Simulation summary

According to r²SCAN, an In atom (bonded to 5 O at 2.05 to 2.20 Å) in underdense amorphous InGaZnO₄ of density 4.75 g/cm³ (quenched sample no. 5, free of defects) (remark: such values missed their lab check, which had only other elements; a learned potential made the glass) has a ¹¹⁵In C_Q of 225 MHz and a quadrupolar asymmetry of 0.61.